Crystal	System	Functional	Remark	Equilibrium trap charge state with EF at Ev of Si [e]	Stable charge q with the Fermi energy at the bottom of the Si conduction band [e]
regular Si-Si bond with added N near the interface of nitrided SiO2 on Si(001)	depth in Si = 1.2 Å, relative to interface 1	r2SCAN	one site in one model; shallow levels aren't counted	0.00	-1
a Si dangling bond (backed by three Si) near the interface of HfO2/SiO2 on Si(001)	0.6 Å into the Si from interface 1, the upper (001) face of Si against SiO2	TASK	one site in one model; shallow levels aren't counted	0.00	-1
Si₄O₅N₂/Si(001) interface with a nearby nitrogen vacancy	at a depth of 4.1 Å in amorphous Si₄O₅N₂ from interface 1, 3-fold coordinated by Si	HSE06	one site in one model; shallow levels aren't counted; the defect moves or rebonds away from this site; includes a wider rearrangement of the stack	1	-1
an N vacancy with added H near the interface of Si3N4 on Si(001)	0.1 Å into the Si from interface 1	HISS	one site in one model; shallow levels aren't counted; includes a wider rearrangement of the stack	2	0.00